Calculated properties

With r2SCAN+D3(BJ), we obtain for the HfGe2BiO8 (100) surface (space group I-4m2) (10.2 Å film) a vacuum work function of 6.92 eV.
Calculations on the (11-20) facet of zirconium gallium nitride Zr10Ga6N (space group P-31m) (8.1 Å film) with BEEF-vdW yield a vacuum work function of 4.40 eV.
With HSE06 hybrid DFT, we obtain for the intermetallic Ti4MoCo3 (110) surface (space group P4/mmm) (8.5 Å film) a vacuum work function of 4.30 eV.
Calculations on the intermetallic Ti4WCo3 (110) surface (space group P4/mmm) (4.3 Å film) with HSE06 hybrid DFT yield a vacuum work function of 4.15 eV.
With DFT (PBEsol), we obtain for the (10-10) facet of vanadium molybdenum fluoride VMoF6 (space group R-3) (7.4 Å film) a vacuum work function of 5.72 eV.
Calculations on the (001) surface of Zr2NiCu (space group P21/m) (17.8 Å film) with vdW-DF3-opt1 yield a vacuum work function of 3.35 eV.
With r2SCAN meta-GGA, we obtain for the intermetallic Ta6W5Al (001) surface (space group Immm) (6.8 Å film) a vacuum work function of 5.01 eV.
Calculations on the intermetallic NbW8 (100) surface (space group I4/mmm) (4.8 Å film) with DFT (PBEsol) yield a vacuum work function of 4.30 eV.
With r2SCAN meta-GGA, we obtain for a (10-10) thin film of intermetallic LaPtPdIn (about 8 Å thick) a vacuum work function of 3.41 eV.
Calculations on a (100) thin film of intermetallic Ni2InSn2 (about 9 Å thick ({100} on the underlying tetragonal axes), with Si for the outermost Sn) with HSE06 hybrid DFT yield a vacuum work function of 4.67 eV.
Calculations on the intermetallic PdAu4Ag4 (100) surface (space group I4/mmm) (8.6 Å film) with MS0 yield a vacuum work function of 4.65 eV.
With DFT-LDA, we obtain for a nanosheet of indium selenide In3Se4 (space group R-3m) (1 layer) (remark: doubtful) a vacuum work function of 5.21 eV.
Calculations on the (100) surface of AgCu2Al2 (space group P4/mbm) (3.6 Å film) with HSE06 hybrid DFT yield a vacuum work function of 3.93 eV.
Calculations on the intermetallic AgCu4Zn5 (110) surface (space group P4/mmm) (6.0 Å film) with r2SCAN meta-GGA yield a vacuum work function of 4.56 eV.
Calculations on the intermetallic NiAl2 (100) surface (space group C2/m) (12.8 Å film) with DFT (PBEsol) yield a vacuum work function of 4.46 eV.
Calculations on the (100) facet of molybdenum manganese boride MoMn2B4 (space group Immm) (7.5 Å film) with HISS (remark: doubtful) yield a vacuum work function of 4.84 eV.
Calculations on the intermetallic LaRu2NiGa4 (10-10) surface (space group R-3m) (4.8 Å film) with HSE06 hybrid DFT yield a vacuum work function of 4.21 eV.
With r2SCAN meta-GGA, we obtain for the intermetallic Mg3Ag2Ga4Al2 (10-10) surface (space group P-3m1) (7.6 Å film) a vacuum work function of 4.34 eV.
Calculations on the (101) surface of RhPt4Al5 (space group P4/m) (11.3 Å film) with DFT-LDA yield a vacuum work function of 4.68 eV.
Calculations on the (110) surface of Ba2GaSn6 (space group Fm-3m) (7.2 Å film) with r2SCAN meta-GGA yield a vacuum work function of 3.36 eV.
With BEEF-vdW, we obtain for the BiTi4N2S (11-20) surface (space group P-6m2) (6.4 Å film) a vacuum work function of 3.99 eV.
Calculations on the (010) surface of Ca3Cu4Si2 (space group C2/m) (8.0 Å film) with r2SCAN meta-GGA yield a vacuum work function of 3.73 eV.
With r2SCAN meta-GGA, we obtain for the intermetallic HfCoAl2 (001) surface (space group Cmcm) (9.9 Å film) a vacuum work function of 3.96 eV.
With DFT (PBEsol), we obtain for a (100) thin film of intermetallic MoIr8 (about 8 Å thick ({110} on the underlying cubic axes), with Pt for the outermost Ir) a vacuum work function of 5.32 eV.
Calculations on the intermetallic Ba3Pd2Cu2 (010) surface (space group C2/m) (10.9 Å film) with DFT (PBEsol) yield a vacuum work function of 2.59 eV.
Calculations on the intermetallic Y5CuGa4 (101) surface (space group P4/mmm) (10.2 Å film) with DFT (PBEsol) yield a vacuum work function of 3.65 eV.
Calculations on bromine substituting for sulfur (site 6 of 7) in a sheet of ordered HfS1.4Se0.6 (1 in 14) with HSE06 hybrid DFT (remark: doubtful) yield a vacuum work function of 4.72 eV.
Calculations on the (001) facet of lanthanum antimonide La2Sb (space group Pnma) (10.5 Å film) with r2SCAN meta-GGA yield a vacuum work function of 2.66 eV.
Calculations on a (110) film of MgTiCuIn (about 11 Å thick, with Al for the outermost In) with HSEsol (remark: doubtful) yield a vacuum work function of 3.95 eV.
With BEEF-vdW, we obtain for the intermetallic PtAg3 (311) surface (space group Pm-3m) (7.3 Å film) a vacuum work function of 4.82 eV.
Calculations on a nanosheet of O3-CoO2 (2 layers) with DFT-LDA yield a vacuum work function of 7.95 eV.
With r2SCAN+D3(BJ), we obtain for the intermetallic NbSn (001) surface (space group Cmcm) (17.7 Å film) a vacuum work function of 3.77 eV.